{"compound": "hexagonal titanium monoaluminide", "space_group": "P-6m2, No. 187", "method": "DFT-PBE", "density of states within about 0.2 eV of the Fermi level [states/eV per atom]": 1.278, "mean Fermi velocity [10⁵ m/s]": 2.890}
{"compound": "orthorhombic GePb₃C₃Sn", "space_group": "Pmm2, No. 25", "method": "DFT (r2SCAN)", "volume [Å³ per atom]": 21}
{"compound": "Li2AgAuPd2O4", "space_group": "Pmm2", "system": "+2% biaxial strain in the (100) plane", "method": "PET-OMat-S (machine-learned potential)", "energy relative to the unstrained cell [meV/atom]": 3.921, "mean in-plane stress, positive in tension [GPa]": 2.383}
{"compound": "monoclinic ZnCaCd₂Mg₂Se₆", "space_group": "Cm, No. 8", "method": "r2SCAN+D3(BJ)-ATM", "mean electron mass [electron masses]": 0.18}
{"compound": "trigonal ZnMg₂O₃", "space_group": "P-3m1, No. 164", "system": "+3% (0001) biaxial strain, out-of-plane dimension fixed", "method": "PBE+D3(BJ)", "theoretical smallest direct gap [eV]": 2.879}
{"compound": "alpha-PbO", "space_group": "P4/nmm", "method": "rev-vdW-DF2", "energy of formation [eV per atom]": -1.2, "measured": "formation enthalpy = -217.3 kJ/mol, or -1.126 eV/atom (litharge, 298 K)"}
{"compound": "Co2PdNiGe4", "space_group": "Pm", "system": "+1.5% biaxial strain in the (001) plane", "method": "DFT-PBEsol", "remark": "doubtful", "longest distance from Co to its first shell of neighbours [Å]": 2.846}
{"compound": "La2ReO5", "space_group": "P4/n", "method": "DFT-PBE", "remark": "doubtful: it includes the strain energy of another functional's geometry", "energy of formation [eV per atom]": -2.8}